DFT results

With r²SCAN, we obtain for PtIrSi in F-43m, cubic a volume of 14.9 Å³ per atom.